DFT results

With PBE+D3, we obtain for ordered Ge0.5Si0.5O2 in C2, No. 5 a computed Eg (direct) of 4.413 eV.
Calculations on In4TeSe2S in P3m1, No. 156 with PBE+D4 yield a C33 of 40.88 GPa, a C44 of 9.61 GPa and a Poisson's ratio (Voigt–Reuss–Hill average) of 0.280.
With PBEsol, we obtain for ZnCdW2O6 in R32, No. 155 a V/N of 11.1 Å³ per atom.
Calculations on CdZn4S4Te in R3m (+2% biaxial strain in the (0001) plane) with PBE yield a cell parameter a of 4.099 Å, a c-axis length of 48.96 Å, a D_calc of 4.402 g cm⁻³, a ⟨dNN⟩ of 2.419 Å, a minimum first-shell distance around Zn of 2.349 Å and a distance from zinc to the furthest atom in its first coordination sphere of 2.662 Å.
Calculations on LiMg6MnO8 in P4/mmm, No. 123 (+2% isotropic strain within the (100) plane) with r2SCAN yield a DOS near EF (about ±0.4 eV) of 0.034 states/eV per atom, a spin polarization around the Fermi energy of 99.97 % and a maximum site-projected spin moment of 3.341 Bohr magnetons.
With PBE, we obtain for Pb2ZnS2Te in I4mm (at 6 GPa) a V/N of 25.7 Å³ per atom.
Calculations on zinc-blende silver monobromide with r2SCAN yield a formation energy from the elements of -0.52 eV atom⁻¹. In experiments on AgBr (cubic, Fm-3m), the formation enthalpy is -99.5 kJ/mol (293 K).
With SevenNet-l3i5 (machine-learned potential), we obtain for Ge2ZrSnO6 in Amm2, No. 38 a V/N of 14.4 Å³ per atom.